Computed values

We ran r2SCAN+rVV10 on Mo3VSe4Te4 (space group Pm) (-4.5% uniaxial strain along [010], other dimensions held) and found that its average nearest-neighbor distance is 2.560 Å, its shortest center-to-vertex distance in the Te coordination polyhedron is 2.676 Å and its maximum first-shell bond length around tellurium is 2.731 Å.
When Ti15Al6Bi2As (space group Fmmm) (on the lattice of Ti15In6Bi2As) is calculated with r²SCAN, the average nearest-neighbor distance is 2.861 Å and the Al-site bond length averaged over the 12 nearest neighbours is 2.910 Å.